First-principles data

Formula & Space group & Case & Method & Remark & Result \\
\hline
a-InGaZnO (In:Ga:Zn = 2:1:2) & - & Ga atom (bonded to 4 O; 3.90 Å from the defect) at an O vacancy (charge 0; the missing O was bonded to 1 In, 1 Ga and 2 Zn; nearest metals Zn at 1.5 Å, Ga at 1.7 Å, In at 1.9 Å, Zn at 2.6 Å and Zn at 3.6 Å) & HSE06 on r2SCAN geometries & such values missed their lab check; a learned potential made the glass & gallium-71 quadrupolar coupling C_Q -7.2 MHz \\
Br⁻ formation from gas-phase GeBr⁻ by Ge atom loss & - & - & ωB97M-V//ωB97X-D3(BJ) & not checked against measurements; an atom's spin-orbit lowering may be too small & E_diss at 0 K 1.51 eV \\
B3-type AlN with cation-site occupancies of 4.17% Zn and 4.17% Ti & - & fully relaxed, single Al44Zn2Ti2N48 SQS & r2SCAN+rVV10 & not checked against measurements & energy difference from the wurtzite phase, E − E_wurtzite 55.5 meV per formula unit \\
InGaZnO4 quenched into the amorphous state at 270 K ps⁻¹ & - & O atom (bonded to 1 In and 2 Ga; 2.79 Å from the defect) at an O vacancy holding two H (charge +2; as one H on metal and a hydroxyl; the missing O was bonded to 1 In, 1 Ga and 2 Zn; nearest metals Ga at 1.8 Å, In at 2.1 Å, Zn at 2.4 Å, Zn at 2.5 Å and In at 3.5 Å) & HSE06 on r2SCAN geometries & such values missed their lab check; a learned potential made the glass & ¹⁷O quadrupole coupling constant (C_Q) 5.77 MHz \\
an isolated pair of neutral Ne and Tc atoms & - & lowest electronic state found, relative to the separate atoms & scalar-relativistic CCSD(T) & not checked against measurements & interatomic potential energy U(r) at r = 2.2 Å 0.822 eV; interatomic potential energy U(r) at r = 2.4 Å 0.495 eV; interatomic potential energy U(r) at r = 2.6 Å 0.305 eV; interatomic potential energy U(r) at r = 2.8 Å 0.187 eV \\
antipolar orthorhombic (Pbca) Hf0.5Zr0.5O2 with Ga on 6.25% of the cation sites and compensating vacancies on 1.56% of the O sites & - & clamped to the polar phase's (111) plane at +2% biaxial strain, in its own lowest orientation, one quasi-random Hf15Zr15Ga2O63 cell & r2SCAN+rVV10 & not checked against measurements & shortest lattice parameter of the pseudocubic cell 5.049 angstrom; median of the three pseudocubic lattice parameters 5.104 angstrom; pseudocubic long-axis length 5.261 angstrom \\
gaseous Si(NH2)3 & - & name: triamidosilicon & CCSD(T)//ωB97X-D3(BJ) & not checked against measurements & vertical ionization energy 6.74 eV; adiabatic ionisation energy 5.34 eV; EA (vertical) 0.31 eV; adiabatic electron affinity E_ea 0.81 eV; anion VDE 1.51 eV \\
NH3 on the (101) surface of α-cristobalite SiO2 carrying 4.9 Cl atoms per nm² & - & adsorbed as the whole molecule, 0.61 per square nanometre & CCSD(T)-corrected RPA+rSE//r2SCAN+rVV10 & not checked against measurements & energy of adsorption, negative when adsorption is favorable -0.25 eV \\
bare Ru(0001) slab & - & surface Ru atom (bonded to 9 Ru, and to Cl of the adsorbate; level with the adsorbate-free surface's top heavy atom; one of 8 alike) beside the adsorbed product of the step MoCl4* → MoCl3* + Cl* (earlier: MoCl5 dissociates at its bond to Cl), θ = 0.99 nm⁻² & r2SCAN on r2SCAN+rVV10 geometries & the product may have lower forms & net Bader charge of the ruthenium atom in the ground state 0.07 e; Q_Bader of Ru (final state, incl. core-hole charge) -0.21 e; full span of initial-state Ru 3d5/2 XPS shifts within the set of like atoms (highest − lowest) 0.13 eV \\
sapphire (alumina) & - & N–H defect pair (N_O–H_i), charge 0, atom: Al with 5 O at 1.85 to 2.02 Å and 1 N at 1.88 Å, 1.9 Å from the defect & PBEsol ΔSCF on r2SCAN geometries & such values missed their lab check, which had only other elements & Al 2p XPS chemical shift relative to the defect-free host -0.38 eV \\
gas-phase ion-pair formation e⁻ + MoO2(NMe2) → MoO(NMe2)⁺ + O⁻ + e⁻ & - & - & ωB97M-V//ωB97X-D3(BJ) & not checked against measurements; unsure, as CCSD(T) disagrees & 0 K thermochemical limit for the reaction 12.15 eV \\
rutile magnesium fluoride & P42/mnm & S replacing F (S_F) & hybrid DFT (HSE06) & a further charge may be stable; not checked against measurements & minimum stable charge state -1 e \\